Calculated properties

formula & space group & system & functional & work function [eV] \\
\hline
TaNb2Mo3(010) surface & Amm2 & 9.6 Å film & HSE06 & 3.66 \\
HfNiGa & P-62m & (10-10) surface, 5.9 Å film & GGA-PBEsol & 4.08 \\
CaAuZn3(110) surface & Cmcm & 5.1 Å film & GGA-PBEsol & 3.74 \\
Mg2PdAl(0001) surface & P63/mmc & 17.2 Å film & r²SCAN+SOC & 3.07 \\
Nb2B3(001) surface & Cmcm & 6.2 Å film & r²SCAN & 4.31 \\
Ti13Ni2(010) surface & P-1 & 12.8 Å film & r²SCAN+rVV10 & 3.46 \\
SrAl(11-20) surface & R-3m & 4.5 Å film & r²SCAN & 2.88 \\
MgRh4Se8(001) surface & F-43m & 10.4 Å film & rMS-RPBEl & 5.32 \\